DFT results

## molybdenum palladium silicide (MoPd3Si5) in P3m1
OFR2 results
density of states within about 0.2 eV of the Fermi level: 0.465 states/eV per atom

## γ-molybdenum monocarbide, ε_[1-100] = +2%, uniaxial
BEEF-vdW results
density of states within about 0.2 eV of the Fermi level: 0.224 states/eV per atom
mean Fermi velocity: 5.428 10⁵ m/s
energy relative to the unstrained cell: 7.017 meV/atom
uniaxial stress, positive in tension: 10.49 GPa

## MnNi3S2Se2 in Cmm2, in the CoNi3Se2S2 lattice
MS1 results
density of states within about 0.2 eV of the Fermi level: 0.614 states/eV per atom

## PdNi5 in C2/m
vdW-DF2 results
density of states within about 0.2 eV of the Fermi level: 1.589 states/eV per atom
spin polarisation near the Fermi level: -78.80 %
largest spin moment on one atom: 0.641 μB

## barium scandium selenide (Ba2ScSe4) in I4/mmm
BLYP results
remark: doubtful: the average over energy may be far from the value at the Fermi level itself, and can even change the other way
density of states within about 0.2 eV of the Fermi level: 1.041 states/eV per atom

## Y-Pt-Pd-Ga compound Y2Pt3PdGa2 in P3m1
HSE06 results
density of states within about 0.2 eV of the Fermi level: 0.398 states/eV per atom

## Bi4SeS2 in R-3m
r2SCAN+rVV10 results
density of states within about 0.2 eV of the Fermi level: 0.140 states/eV per atom

## Ca-Ir-In compound CaIr2In7 in I4/mmm
r2SCAN+rVV10+SOC results
density of states within about 0.2 eV of the Fermi level: 0.508 states/eV per atom